Calculated properties

LAK on r²SCAN geometries predicts that a hydroxyl's O at interstitial H (charge -1; with two electrons trapped on metals) in InGaZnO4 in a low-density amorphous state at 4.75 g/cm³ (remark: such values missed their lab check; a learned potential made the glass; some sites may ionize in a larger cell; some sites aren't minima in HSE06; some sites include a lasting rearrangement of the glass; most sites are probably less stable than at charge +1) has a 34-site mean of the magnitude of C_Q = eQV_zz/h for O-17 of 6.25 MHz, a minimum absolute nuclear quadrupole coupling constant C_Q of oxygen-17 among 34 sites of 4.38 MHz, a maximum absolute nuclear quadrupole coupling constant C_Q of oxygen-17 among 34 sites of 7.91 MHz and a standard deviation (1σ) of the magnitude of the ¹⁷O quadrupolar coupling constant C_Q over 34 sites of 0.83 MHz.
HSE06 gives substitutional Sc on the Hf site (Sc_{Hf}) in ordered Hf0.5Zr0.5O2 (Pc) (polar orthorhombic phase, Hf and Zr in alternate (001) planes, charge +1, spin 1, about C1 symmetry, nucleus: Hf with 7 O at 2.02 to 2.25 Å, 2.25 Å from the atom with the most spin) (remark: a lower, rearranged state exists; the isotropic part lacks core polarization) a ¹⁷⁷Hf A-tensor eigenvalue of smallest magnitude of -6.95 MHz, a hafnium-177 hyperfine interaction tensor eigenvalue with the middle absolute value of -7.68 MHz and a hafnium-177 hyperfine interaction tensor eigenvalue farthest from zero of -8.35 MHz.
HSE06 on r²SCAN geometries predicts that a Zn atom (bonded to 4 O; 2.47 Å from the defect) at interstitial H (charge +1; as a hydroxyl; nearest metals Zn at 2.4 Å, Zn at 2.4 Å, Zn at 2.5 Å, Zn at 2.5 Å and In at 3.0 Å) in amorphous In-Zn oxide (In:Zn = 1:3) (remark: such values missed their lab check; a learned potential made the glass; includes a lasting rearrangement of the glass) has a QCC C_Q for Zn-67 of 33.4 MHz.
r²SCAN + harmonic transition-state theory predicts that the nitrogen dangling bond with two Si back-bond neighbors near the interface between nitrided SiO2 and Si(001) (1.9 Å into the amorphous SiO2 from interface 2, total charge +1, reaction: N-H → bare N + H on a nearby anion) (remark: one path at one site in one model; a carrier stays in the bands, so the reacting atoms have another charge; only H's modes are counted; no tunnelling; not checked against measurements) has a hydrogen/deuterium rate ratio of the forward reaction at 125 °C of 3.5, a hydrogen/deuterium rate ratio of the forward reaction at 400 °C of 2.3, a k_H/k_D for the reverse reaction at 125 °C of 3.3 and a k_H/k_D for the reverse reaction at 400 °C of 2.1.
r²SCAN-D4//ωB97X-D3(BJ) predicts that the product complex for the gas-phase ligand-exchange reaction WO(CH3)Cl3 + Al(CH3)3 → WO(CH3)2Cl2 + Al(CH3)2Cl (2S+1 = 1) (remark: not checked against measurements) has an enthalpy relative to the separated reactants at 298 K of -135.9 kJ mol⁻¹.
r2SCAN gives a Ga atom (bonded to 4 O at 1.80 to 1.96 Å) in amorphous In-Ga-Zn oxide (In:Ga:Zn = 4:1:1) (defect-free, quenched sample 6) (remark: such values missed their lab check; a learned potential made the glass) a C_Q (e²qQ/h) of ⁷¹Ga of 27.8 MHz and an EFG asymmetry parameter η of 0.75.
r²SCAN on r²SCAN+rVV10 geometries gives an N atom (bonded to 2 C and Al, and to Hf of the surface) of intact adsorbed Al(NMe2)3 on amorphous HfO2 surface with OH at an areal density of 6.7 nm⁻² (coverage = 0.84/nm2) (remark: one small patch, and a learned potential made the glass; at best metastable, as a reacted form is lower) a ground-state Bader charge of N of -1.41 e, a N Bader charge (core-hole state, incl. hole charge) of -1.27 e and a ΔN_Bader of the adsorbate (core-hole state minus ground state, overestimates charge transfer) of 0.16.
detailed balance with unit sticking on RPBE//rev-vdW-DF2 gives CH2CHCHCH2/Ir(100) (remark: the same calculation in rev-vdW-DF2 missed its lab check on binding energies) a desorption rate constant at 200 °C, log10(k/s⁻¹) of 0.5, a desorption rate constant at 300 °C, log10(k/s⁻¹) of 3.6 and a desorption rate constant at 400 °C, log10(k/s⁻¹) of 5.8.
HSE06 ΔSCF predicts that an O atom (bonded to 2 Si at 1.63 Å with an angle of 169°; 4.6 Å from the defect's centre; 0.2 Å into the Si from the Si/SiO2 interface at the channel's lower face) at an O vacancy (charge 0; 2.3 Å into the amorphous SiO2 from the SiO2/Hf0.5Zr0.5O2 interface nearest the channel's lower face) in a stack of Si(001)/SiO2/Hf0.5Zr0.5O2 stack (remark: atoms' shifts narrowly missed their lab check; one small model of the interface; includes a wider rearrangement of the stack) has an O 1s BE shift vs. the same atom without the defect of 0.03 eV.
r2SCAN gives the NV center (N_{C}–Va_{C}) in diamond (C) (M_tot = 0 μ_B at q = +1, M_tot = 1 μ_B at q = 0) (remark: may be a broken-symmetry spin state; such barriers missed their lab check, and real ones can be far lower) a classical h⁺ capture barrier (CCD curve crossing, q_initial = 0) of 0.29 eV and a Marcus activation energy for hole capture by the defect in charge state 0 of 0.26 eV.
HSE06 predicts that substitutional La on the Al site (La_{Al}) in α-Al2O3 (R-3c) (M_tot = 1 μ_B at q = +1, M_tot = 0 μ_B at q = 0) has a ΔQ (+1/0) of 1.93 amu^½ Å and a largest atom displacement on changing charge state, +1/0 of 0.17 Å.
DD-PBE0 on HSE06 geometries gives the La-Nb pair (La_{Zr}–Nb_{Zr}) in monoclinic ZrO2 (charge +1, spin 1/2, about C1 symmetry, nucleus: Zr with 7 O at 2.01 to 2.50 Å, 2.21 Å from the atom with the most spin) (remark: a lower, rearranged state exists) an e²qQ/h (⁹¹Zr) of -54.5 MHz and a ∫(ρ↑ − ρ↓) dV over the atom's Voronoi cell of -0.015 electrons.
HISS predicts that a Ge dangling bond (backed by three Si) with added OH near the interface of SiO2 on relaxed Si0.75Ge0.25(001) (0.6 Å into the Si0.75Ge0.25 from interface 2) (remark: one site in one model; shallow levels aren't counted; a lower structure may be missing) has a q (E_VBM ≤ E_F ≤ E_CBM, Si0.75Ge0.25) of 0.00 e.
r²SCAN molecular dynamics predicts that the recoil ejection of SiCl(OH) from the surface of rearranged form of amorphous SiO2 with OH, then modified (added HCl: 1.4 per nm²) (kick along the outward normal to the group SiCl(OH) as a whole, which has 2 Si-O bonds to the surface and whose Si lies 2.65 Å below the highest atom, 1.45 nm² cell at 0 K, one trajectory after a recoil of 17.84 eV, the departing fragment being the kicked atoms with any ligands that hung on them, less any that have broken away) (remark: may be off, as the trajectory didn't conserve energy well; a learned potential made the glass) has a rise of the departing fragment at a time of 170.2 fs of 3.51 Å.
HSE06 gives the Hf-vacancy pair (Hf_{Si}–Va_{N}) in β-Si3N4 (N site, CN = 3 (Si), d_avg = 1.73 Å, M = 1 μB (q = 0), 0 μB (q = -1)) (remark: such values missed their lab check) a FWHM at 0 K of the luminescence from electron capture by a centre of charge 0 of 0.53 eV and an emission linewidth at 0 K for hole capture by the -1 charge state of 0.52 eV.
r2SCAN gives AlN (wurtzite), Mg content 37.5% and W content 12.5% of cation sites (zero stress, single Al24Mg18W6N48 SQS, lowest-energy unconstrained switching path found, 48 f.u. reversed) (remark: not checked against measurements; a structure has almost no gap, so the k-mesh may be too coarse) a ferroelectric switching energy barrier of 43.7 meV per formula unit.